According to r²SCAN, LaCe2Fe3Ge9 [Fmm2] (+1.5% biaxial strain in the (001) plane) has a volume of 18.5 Å³/atom.
According to r²SCAN, WC2 [R-3m] (on the lattice of WB2) has an average nearest-neighbour interatomic distance of 1.987 Å and a mean distance between the carbon site and the 3 closest atoms of 1.837 Å.